Simulation summary

Crystal & Space group & Theory & Volume [Å3/atom] \\
\hline
TaVC & P3m1 & RPBE & 12.7 \\